crystal & symmetry & case & method & remark & result \\
\hline
Pd6Ge2S & P-62m & - & MS-PBEl & doubtful: it includes the strain energy of another functional's geometry & formation energy -0.40 eV per atom \\
AuLaO2 & P63/mmc & - & HSE06 hybrid DFT & - & computed band gap 1.28 eV \\
monoclinic Al2S2IBr & Cm, No. 8 & shear strain of +3.6% between the [010] and [100] directions & rVV10 & without LO-TO splitting & highest zone-center phonon 463 cm⁻¹ \\
CdHg2S3 & Cmc21 & - & r2SCAN meta-GGA & - & hole mass (harmonic mean over directions) 0.166 m_e \\
rhombohedral Pb2CdSnS4 & R3m, No. 160 & - & DFT (PBEsol) & doubtful: the gap is so narrow that the bands may be inverted & electron effective mass 0.16 electron masses \\
tetragonal Ba2PbSrO4 & P4/mmm, No. 123 & - & DFT (PBEsol) & - & volume 18.9 Å³ per atom \\
monoclinic HgAlTlSnBr4 & Cm, No. 8 & - & DFT (PBEsol) & doubtful: the cell and its end members may not have kept one structure & energy of mixing from HgTl2SnBr4 and HgAl2SnBr4 in the C2/m structure -1.922 meV/atom \\
B2 MnPd & - & biaxial ε∥ = -2%, (110) plane & DFT (PBEsol) & not the ground state & magnetic moment 2.18 μB per atom \\
rhombohedral Sn2InN & R-3m, No. 166 & - & DFT (PBEsol) & - & bulk modulus 60 GPa \\
tetragonal BaO2 & I4/mmm & +1.2% shear strain between [001] and [110] & DFT (PBEsol) & - & energy relative to the unstrained cell 0.224 meV/atom; shear stress 0.373 GPa \\
orthorhombic SrAg2GaZn & Imm2, No. 44 & - & PET-OMAD-S (machine-learned potential) & doubtful: it relaxed to a cell whose proportions differ from the given one's by over 8% & bulk modulus 60 GPa \\
CoAlSi & P21/m & - & r2SCAN meta-GGA & - & volume 13.4 Å³ per atom \\
Ti4NiCu & P4/mmm & - & HISS & - & density of states within about 0.2 eV of the Fermi level 0.460 states/eV per atom \\
D022 VPd3 & I4/mmm, No. 139 & (001)-plane biaxial strain: +2%, cell clamped out of plane & LDA (VWN) & - & magnetic moment 0.10 μB per atom \\
tetragonal SnSi7 & P-4m2, No. 115 & biaxial ε∥ = +1.2%, (001) plane & DFT (PBEsol) & doubtful: the gap is so narrow that the bands may be crossed or inverted & computed band gap 0.12 eV \\
rhombohedral InBiO2 & R-3m, No. 166 & - & DFT-LDA & without LO-TO splitting & highest zone-center phonon 522 cm⁻¹ \\
K6Au4BrCl & I4/mmm & - & r2SCAN meta-GGA & - & density 5.247 g/cm³; mean distance to the nearest neighbour 3.362 Å; lattice constant a 5.508 Å; lattice constant c 23.73 Å; mean distance from K to its 8 nearest neighbours 3.391 Å \\
trigonal Ag3CuAl6 & P-3m1, No. 164 & - & DFT (PBEsol) & without LO-TO splitting & highest zone-center phonon 357 cm⁻¹ \\
tetragonal WCo2Ni & P4/mmm, No. 123 & at the lattice parameters of TiCo2Ni & r2SCAN meta-GGA & without LO-TO splitting & highest zone-center phonon 275 cm⁻¹ \\
rhombohedral TlInBr3 & R3, No. 146 & - & r2SCAN meta-GGA & - & elastic constant C33 13.18 GPa; elastic constant C44 7.13 GPa; highest zone-centre vibration of the computed cell 156.7 cm⁻¹; Poisson's ratio (Hill average) 0.385; longitudinal speed of sound in a polycrystal 1.998 km/s; transverse speed of sound in a polycrystal 0.863 km/s \\
trigonal LiSrZnF6 & P312, No. 149 & biaxial ε∥ = +1.5%, (0001) plane & r2SCAN meta-GGA & - & lowest optical phonon at the zone centre (negative if imaginary) 74.58 cm⁻¹ \\
MgCd5S2Te4 & P3m1 & - & r2SCAN+D3(BJ)-ATM & - & formation energy -0.70 eV per atom \\
SnGe3S2Se6 & Pm & - & rev-vdW-DF2 & - & density of states within about 0.4 eV of the Fermi level 0.376 states/eV per atom; energy of mixing from Sn2SSe3 and Ge2SSe3 in the Pmn21 structure 19.50 meV/atom \\
rhombohedral Cd5SSe3Te & R3m, No. 160 & - & r2SCAN meta-GGA & - & formation energy -0.72 eV per atom \\
triclinic Cs2ScInI4Br2 & P-1, No. 2 & - & MS2 & - & computed smallest direct gap 2.301 eV \\
monoclinic InAlGa2AsSb3 & Pm, No. 6 & - & r2SCAN+D3(BJ) & - & energy of mixing from InAl3AsSb3 and InGa3AsSb3 in the Pm structure 2.021 meV/atom \\
Na2InGaSe4 & I-42m & - & r2SCAN meta-GGA & - & hole mass (harmonic mean over directions) 1.181 m_e \\
stannite Cu2HgSnS4 & - & +1% uniaxial deformation along [110] & HISS & - & volume 21.4 Å³ per atom \\
tetragonal KBaSeCl & P4/mmm, No. 123 & - & DFT (PBEsol) & - & birefringence (extraordinary less ordinary index) -0.210 \\
tetragonal Ta2Se & P4/nmm, No. 129 & biaxial ε∥ = +2%, (001) plane & rVV10 & - & density of states within about 0.2 eV of the Fermi level 0.639 states/eV per atom; energy relative to the unstrained cell 13.71 meV/atom; mean in-plane stress, positive in tension 5.684 GPa \\
Na2ThP2 & P-3m1 & +3% uniaxial strain along [0001] & DFT (PBEsol) & - & energy relative to the unstrained cell 2.957 meV/atom; uniaxial stress, positive in tension 1.259 GPa \\
In2Al2GaN4As & Imm2 & - & r2SCAN+D3(BJ)-ATM+SOC & - & volume 14.2 Å³ per atom \\